| compound | system | method | remark | result |
|---|---|---|---|---|
| Rh/Au(100) (single adatom) | - | RPBE | the same calculation in r2SCAN+rVV10 missed its lab check on metal adatoms; the adatom is metastable, as it's lower once it enters or rearranges the surface; functionals disagree on its spin | energy change on adsorbing an isolated atom on the surface (negative if bound) -3.280 eV |
| the reaction Mo(NH2)(PF3)3* → Mo(NH2)(PF3)2* + PF3* on Mo/N-terminated β-Mo2N(001) | - | harmonic transition-state theory on optB88-vdW//rev-vdW-DF2 | the same calculation in rev-vdW-DF2 missed its lab check on barriers; further bonds break past the saddle | log10 of the rate constant of the forward reaction in s⁻¹ at 200 °C 2.3; log10 of the rate constant of the forward reaction in s⁻¹ at 300 °C 4.0; log10 of the rate constant of the forward reaction in s⁻¹ at 400 °C 5.2; log10(k_rev/s⁻¹) at 300 °C, per site at unit coverages 6.7 |
| Cl replacing Al at the coincidence-site interface joining the (110) face of NiAl to the N-terminated (000-1) face of wurtzite AlN | most stable site, one solute atom per 0.93 nm², matched at 8:11 surface cells, rotated by 12.4°, AlN strained by 3.7% and -2.7% | r2SCAN | an idealized interface, with no sites tried inside the AlN | r_min(Cl–Ni) measured from the solute 2.23 Å; r_min(Cl–Al) measured from the solute 2.34 Å; r_min(Cl–N) measured from the solute 2.96 Å; QTAIM charge of the Cl solute -0.82 e; atomic volume of the Cl solute (Voronoi) 16.6 Å3 |
| amorphous Ga-Zn oxide (Ga:Zn = 1:2) | Zn atom (bonded to 4 O; 3.43 Å from the defect) at an O vacancy holding one H (charge -1; as H on metal; the missing O was bonded to 1 Ga and 3 Zn; nearest metals Zn at 1.3 Å, Ga at 1.7 Å, Zn at 2.0 Å, Zn at 2.1 Å and Zn at 3.2 Å) | r2SCAN | such values missed their lab check; a learned potential made the glass; it may ionize in a larger cell; metals trap two of the electrons, and in HSE06 such forms are almost never as stable as charge +1 | ⁶⁷Zn quadrupole coupling constant (C_Q) 18.8 MHz; quadrupolar asymmetry parameter ηQ 0.51 |